Computed values

| Compound | Symmetry | Theory | Remark | Formation energy referenced to the Fm-3m phases of CsF and CsCl [meV per atom] |
|---|---|---|---|---|
| Cs4Cl3F | Pm-3m, cubic | WC | doubtful: it includes the strain energy of another functional's geometry | 54.88 |
| Cs2ClF | P4/mmm | r²SCAN | doubtful: it includes the strain energy of another functional's geometry | 101.5 |